Simulation summary

AlH3(N(CH3)3) adsorbed on Al/Ir-terminated IrAl(110) precovered with 6.8 Cl per nm², 1.02 nm² cell
functional: rev-vdW-DF2
remark: it may split as it lands
shortest Al–Ir bond length between adsorbate and surface: 2.50 Å
nearest-neighbour distance from adsorbate Al to surface Al: 2.53 Å
shortest H–Al bond length between adsorbate and surface: 1.82 Å
shortest H–Ir bond length between adsorbate and surface: 1.65 Å
r(Al–N) within the adsorbate: 2.01 Å
r(C–N) within the adsorbate: 1.50 Å